Computed values

The reaction HfI4 → HfI3* + I* on bare cubic TaN(100), distorted (supercell area of 1.54 nm²) was studied in optB88-vdW//r²SCAN+rVV10 (remark: r2SCAN+rVV10 missed its lab check on barriers; its electronic state is in doubt; the ideal slab's distortion is peculiar to this cell), where its activation barrier (from the adsorbed state) equals 0.67 eV.
SiH2Me2 adsorbed on bare Cu(111) (molecular adsorption, coverage 1.14 nm⁻²) was studied in rev-vdW-DF2 (remark: the same calculation in r2SCAN+rVV10 missed its lab check), where its adsorption energy (negative if bound) equals -0.46 eV.
Within HSE06 on r²SCAN geometries, an O atom (bonded to 1 In and 3 Zn; 3.43 Å from the defect) at an O vacancy (charge 0; the missing O was bonded to 3 In and 1 Zn; nearest metals Zn at 1.6 Å, In at 1.6 Å, In at 2.3 Å, In at 2.5 Å and Ga at 3.6 Å) in amorphous InGaZnO4 (remark: such values missed their lab check; a learned potential made the glass) is found to have a quadrupole coupling C_Q of ¹⁷O of 3.54 MHz.
Within r2SCAN, a Ga atom (bonded to 5 O at 1.86 to 2.33 Å) in a-In–Ga–Zn–O with cation ratio In:Ga:Zn = 2:1:3 (pristine, quenched model 1) (remark: such values missed their lab check; a learned potential made the glass) is found to have a quadrupole coupling C_Q of ⁷¹Ga of -16.5 MHz and a field-gradient asymmetry η of 0.80.
Within LDA, polar orthorhombic (Pca21) Hf0.5Zr0.5O2 with Ce on 6.25% of the cation sites ((001) film at -2% biaxial strain, one quasi-random Hf15Zr15Ce2O64 cell, single domain, axis 1 the long one and 3 along the polarization as counted from fluorite) (remark: not checked against measurements) is found to have a piezoelectric constant d33,f of a clamped film (along its normal) of -2.79 pm/V.
AuLaSb (space group P6_3/mmc) (r2SCAN lattice parameters and atomic positions) was studied in r²SCAN+SOC (remark: without dispersion, so weakly bound layers or chains may lie too far apart; its Fermi surface is small, so slight doping could change this greatly), where its ballistic conductance per area (across the (0001) plane) equals 0.0126 ×10¹⁵ S/m², its ballistic conductance per area (across the (10-10) plane) equals 0.0201 ×10¹⁵ S/m², its ballistic conductance per area (across the (11-20) plane) equals 0.0200 ×10¹⁵ S/m² and its ballistic conductance per area (across the (10-11) plane) equals 0.0199 ×10¹⁵ S/m².
The reaction H* + H* → H2(g) (recombinative desorption) at the two atoms of one dimer (Si-H and C-H) on H-passivated Si(001)-(2×1) (surface supercell of 2.36 nm²) was studied in r²SCAN+rVV10 (remark: not checked against measurements), where its reaction energy (to the separated products) equals 2.28 eV, its reaction energy (to the adsorbed products, before desorption) equals 2.25 eV and its desorption energy of the gaseous product equals 0.03 eV.
Within r²SCAN ΔSCF on r²SCAN+rVV10 geometries, a C atom (bonded to 3 H and S) of intact adsorbed MeSH on p(2×2)-O/Ir(111) (0.25 ML, fcc hollow) (surface coverage 0.98 nm⁻²) (remark: its lab check passed, but had no case like this) is found to have a core-level C 1s binding energy (from the Fermi level, calibrated to one measured line) of 284.75 eV.
Anti-site disordering in VAl3 (space group I4/mmm) (D0_22 structure, long-range order parameter S = 0.75 (1 = ordered, 0 = random), static lattice, orientationally averaged) was studied in LDA + Kubo-Greenwood on PBEsol geometries (remark: not checked against measurements; unreliable and perhaps mostly an artifact, as the method gives even the perfect crystal a sizable resistivity; the host has few or slow carriers, so it may be off severalfold; run without spin, though such a defect may be magnetic), where its residual resistivity equals 250 μΩ cm.
*CH2NH → *CH2N + *H on the Co/Si-terminated CoSi(100) facet was studied in harmonic transition-state theory on RPBE//rev-vdW-DF2, where its log10 of the forward rate constant in s⁻¹ (200 °C) equals 0.2, its log10 of the forward rate constant in s⁻¹ (300 °C) equals 2.5, its log10 of the forward rate constant in s⁻¹ (400 °C) equals 4.2, its log10 of the backward rate constant in s⁻¹ (300 °C, per site at unit coverages) equals 6.6 and its log10 of the reaction probability per collision from the gas (300 °C) equals -5.3.
electron-impact ionization of SnH2(NH3)(g) with fragmentation (ion: SnH2⁺ as weakly associated fragments, neutral: NH3, outgoing electrons: 2) was studied in B2GP-PLYP-D3(BJ)//ωB97X-D3(BJ) (remark: not checked against measurements), where its thermochemical threshold energy at 0 K equals 8.43 eV.
The reaction [C4H9O3P]H* + Ru(EtCp)(dmpd) → [C4H9O3P]Ru(EtCp)* + Hdmpd (Ru(EtCp)(dmpd) = (2,4-dimethylpentadienyl)(ethylcyclopentadienyl)ruthenium) at a full inhibitor layer of butylphosphonic acid (bound by BuPO3H2 + OH* → PC4H10O3* + H2O; 0.7 per nm²) on methylated a-SiO2 (SiOCH model) with 2.8 Si-CH3 and 1.4 OH per nm² (supercell area of 1.45 nm²) was studied in rev-vdW-DF2//r²SCAN+rVV10 (remark: not checked against measurements; one patch of a glass that a learned potential made; the slab may have a lower form), where its reaction energy (from the separated reactants to the adsorbed products) equals -0.16 eV and its reaction energy (from the separated reactants to the separated products) equals 0.77 eV.
SiBr3I* → SiBr3* + I* on the Si-terminated (10-11) surface of hexagonal MoSi2 was studied in harmonic transition-state theory on optB88-vdW//rev-vdW-DF2 (remark: the same calculation in rev-vdW-DF2 missed its lab check on barriers; the surface itself rearranges), where its log10 of the forward rate constant in s⁻¹ (200 °C) equals 10.2, its log10 of the forward rate constant in s⁻¹ (300 °C) equals 10.6, its log10 of the forward rate constant in s⁻¹ (400 °C) equals 10.9, its log10 of the backward rate constant in s⁻¹ (300 °C, per site at unit coverages) equals 0.6 and its log10 of the reaction probability per collision from the gas (300 °C) equals -0.8.
a peroxo defect of charge +2 arising from hole self-trapping in noncrystalline In-Ga oxide (In:Ga molar ratio 1:2) (on atoms within a few angstroms of one oxygen site at the valence band top, originally bonded to indium atoms at 2.02, 2.08 and 2.12 Å) was studied in DD-PBE0 (remark: a learned potential made the glass; not checked against measurements, and a related check on crystals missed; a single hole may be bound too weakly; one site in one model), where its effective correlation energy U equals -1.02 eV.
Within ωB97M-V/SMD//B3LYP-D4, the aqueous cleavage of the Si-O bond of Si(CH3)3-OH (a cluster model of a low-k organosilicate) by H3PO4 (3 further explicit waters, etchant at 1 mol/L, direct path with no adduct) (remark: this method missed its lab check; a structure keeps a stray imaginary mode) is found to have a Gibbs energy of the transition state relative to the separated reactants (Si-O forms and Si-O breaks, 25 °C) of 86.1 kJ/mol.
the fourth intermediate in the aqueous cleavage of the Si-N bond of Si(NH2)3-NHSiH3 (a cluster model of silicon nitride) by OH⁻ with N(CH3)4⁺ (3 further explicit waters, etchant at 1 mol/L, its parts already together, associative path; at this point: adduct) was studied in ωB97M-V/SMD//B3LYP-D4, where its Si-N Wiberg bond order (bond to the leaving group) equals 0.41, its intrinsic atomic orbital charge on the central Si equals 1.69 e, its intrinsic atomic orbital charge on the leaving N equals -0.96 e and its Si-O Wiberg bond order (new bond) equals 0.89.